r²SCAN-D4//ωB97X-D3(BJ) gives the gas-phase ligand exchange W(CH3)6 + BH3 → WH(CH3)5 + BH2CH3 (remark: not checked against measurements) a ΔH of reaction at 298 K of -63.7 kJ/mol.
r²SCAN gives B bound to the Pd vacancy in hexagonal palladium silicide Pd₂Si (P-62m) (lowest-energy Pd site, B coordinated by 2 Si and 4 Pd) a Bader charge on B of -0.56 e and a QTAIM atomic basin volume of B of 10.8 Å³.
DD-PBE0 on HSE06 geometries predicts that a P_Ga center in 3C-GaP (charge -1, spin 1/2, about C3v symmetry, nucleus: Ga with 4 P at 2.32 to 2.38 Å, 4.66 Å from the atom with the most spin, mean of 3 alike) (remark: the isotropic part lacks core polarization) has an A_iso(⁶⁹Ga) of -3.89 MHz and a ⁶⁹Ga anisotropic hyperfine parameter b (A∥ = a + 2b) of 0.32 MHz.
HSE06-D3(BJ)//r²SCAN+rVV10 gives the ligand transfer F* + BBr3 → Br* + BFBr2, which hands Br to a top Al atom (originally bonded to 2 O and 2 F) on fluorine-passivated α-Al₂O₃(0001) with 10.2 fluorine atoms per nm² (surface area of 1.37 nm² per cell) (remark: not checked against measurements; the starting site has a lower form) a reactant adsorption energy before reaction (negative means binding) of -0.65 eV, a reaction energy from the separated reactants to the separated products of -0.58 eV, a reaction energy to the adsorbed products, referenced to the separated reactants, excluding desorption of -1.02 eV and a reaction energy of the product desorption step of 0.44 eV.
harmonic transition-state theory on optB88-vdW//rev-vdW-DF2 predicts that the reaction Ni(CH2CHCH2)(Cp)* → Ni(Cp)* + CH2CHCH2* on Al/Ni-terminated NiAl(110) precovered with 4.3 C2H5 per nm² (0.94 nm² cell) (remark: the same calculation in rev-vdW-DF2 missed its lab check on clean surfaces' barriers; the layer rearranges into a higher form than its reference, and a lower one may exist; DFT didn't follow the whole path; may be too fast, as any rise to the separated fragments isn't counted) has a log10 of the forward rate coefficient in s⁻¹ at 200 °C of -7.1, a log10 of the forward rate coefficient in s⁻¹ at 300 °C of -3.7, a log10 of the forward rate coefficient in s⁻¹ at 400 °C of -1.3 and a log10 of the unblocked reaction probability per gas-surface encounter at 300 °C (no blocking by the layer) of -17.0.
PBEsol ΔSCF on HSE06 geometries gives a Ga atom (bonded to 1 O at 1.89 Å and 3 N at 1.91 to 2.00 Å; bonded to the added O; 1.3 Å into the GaN from the interface at the N face (000-1) of GaN) at an N dangling bond (backed by three Ga) with O in place of the N (charge 0; 1.0 Å into the GaN from the interface at the N face (000-1) of GaN) in a stack of SiO₂/GaN (polar faces) (remark: atoms' shifts narrowly missed their lab check; one small model of the interface) a defect-induced shift in the Ga 2p binding energy of the same atom of 0.21 eV, an initial-state Ga 2p binding energy shift relative to the same atom in the defect-free structure of 0.11 eV and a final-state (screening) contribution to the Ga 2p binding energy shift relative to the same atom in the defect-free structure of 0.10 eV.
rev-vdW-DF2 gives AlHCl on Al-terminated Ni₂Al₃(10-11) an adsorbate net charge from Bader charge analysis of -0.63 e, a work function change upon adsorption at one adsorbate per 1.21 nm² of 0.82 eV and a highest adsorbate normal-mode frequency (harmonic approximation) of 1418 1/cm.
GGA-PBEsol predicts that an ordered alloy with cobalt at a site fraction x = 1/8 on the titanium sublattice of titanium nitride TiN (Fm-3m) (neutral Ti7CoN8 cell of symmetry Fm-3m, in tension along [100], other stresses relaxed) has a tensile Cauchy stress σ at a strain of 1% of 5.01 GPa, a tensile Cauchy stress σ at a strain of 2.5% of 11.6 GPa, a tensile Cauchy stress σ at a strain of 5% of 20.2 GPa, a tensile Cauchy stress σ at a strain of 7.5% of 26.3 GPa, a tensile Cauchy stress σ at a strain of 10% of 29.8 GPa and a tensile Cauchy stress σ at a strain of 11.2% of 30.6 GPa.
optB88-vdW//rev-vdW-DF2 gives the reaction Rh(acac)(cod)* → Rh(CH3C(O)CHC(CH2)O)(cod)* + H* on Rh(111) precovered with 15.9 Zn per nm² (1.57 nm² cell, acac: acetylacetonate, cod: 1,5-cyclooctadiene) (remark: the same calculation in rev-vdW-DF2 missed its lab check on clean surfaces' barriers; it binds differently on the clean surface) a coverage-induced shift of the transition-state energy from its clean-surface value, both relative to the gas phase of 2.49 eV.
DD-RSH-CAM predicts that a Ca_Ba center in rhombohedral BaTiO₃ (R3m) (remark: this charge state isn't settled) has a nearest-neighbor Ca-O distance (charge state +4) of 2.36 Å and a distance of the Ca atom from the lattice site, charge +4 of 0.51 Å.
r²SCAN gives a Ga atom (bonded to 5 O; 3.51 Å from the defect) at an O vacancy (charge +2; the missing O was bonded to 3 Ga; nearest metals Ga at 2.0 Å, Ga at 2.5 Å, Ga at 3.1 Å, Ga at 3.5 Å and Ga at 3.5 Å) in amorphous ternary oxide containing gallium and zinc in a mole ratio of 2 to 1 (remark: such values missed their lab check; a learned potential made the glass) a quadrupole interaction constant C_Q of the ⁷¹Ga nucleus of 21.4 MHz and an asymmetry parameter of the nuclear quadrupole interaction of 0.30.
r²SCAN ΔSCF predicts that Si on As's site next to Sn on Ga's site in zinc-blende GaAs (F-43m) (charge 0, atom: As with 3 Ga at 2.45 to 2.47 Å and 1 Sn at 2.61 Å, 2.6 Å from the defect) (remark: such values missed their lab check; one k-point can split like atoms by about 0.3 eV) has an As 3d binding energy shift with respect to the pristine bulk of 0.17 eV, an initial-state contribution to the As 3d core-level shift relative to the perfect crystal of 0.21 eV and a final-state term of the As 3d CLS (referenced to the defect-free bulk) of -0.04 eV.
r²SCAN+rVV10 predicts that initially bare α-MoO3(010), after replacing 0.8 O per nm² by S (surface area of 1.29 nm² per cell) (remark: from a provisional projection; the slab may be too thin) has a ⟨ICOHP⟩ of intact Mo–O back bonds, before modification, surface Mo sites taking up 1 added S of -5.58 eV and an ICOHP_avg,after of retained Mo–O back bonds for surface Mo coordinated by 1 added S of -5.64 eV.
r²SCAN predicts that a Ga atom (bonded to 4 O; 3.88 Å from the defect) at an O vacancy (charge +2; the missing O was bonded to 3 Ga; nearest metals Ga at 2.1 Å, Ga at 2.3 Å, Ga at 2.7 Å, Ga at 2.7 Å and Ga at 3.8 Å) in amorphous In-Ga oxide (In:Ga = 1:5) (remark: such values missed their lab check; a learned potential made the glass) has a quadrupole interaction constant C_Q of the ⁷¹Ga nucleus of 17.8 MHz and an asymmetry parameter of the nuclear quadrupole interaction of 0.61.
PBEsol on HSE06 geometries gives a S_O center in monoclinic Ga₂O₃ (charge +3, spin 1/2, on the O site with 3 Ga at a mean 1.91 Å, about C1 symmetry, nucleus: Ga with 3 O at 1.78 to 1.81 Å and 1 S at 2.36 Å, 2.36 Å from the atom with the most spin) (remark: this charge is never the stable one) a ⁶⁹Ga quadrupole coupling constant of 57.7 MHz and a Voronoi atomic spin population ρ of 0.000 electrons.
r²SCAN predicts that interstitial C near the polar-face SiO₂/4H-SiC interfaces, model 3 (5.4 Å into the 4H-SiC from interface 2, the C face, (000-1), of 4H-SiC against SiO2, bonded to 1 C + 2 Si at charge +2, bonded to 4 Si at charge -2, Fermi level at the VBM of 4H-SiC, against graphite) (remark: one site in one model; not checked against measurements) has an E_form(q = +2) of 4.70 eV, an E_form(q = +1) of 5.15 eV, an E_form(q = 0) of 6.30 eV and an E_form(q = -1) of 8.66 eV.